[DFT-PBEsol] ZnSc2O4 spinel: hole effective mass (harmonic mean over directions) = 0.922 m₀, G_H = 75.98 GPa, Young's modulus (Voigt–Reuss–Hill average) = 197.1 GPa, elastic constant C11 = 240.2 GPa, elastic constant C12 = 122.5 GPa
[DFT (r2SCAN)] Pt2Pd2GeSi3 (Pm), +3% uniaxial strain along [001]: volume = 15.4 A^3/atom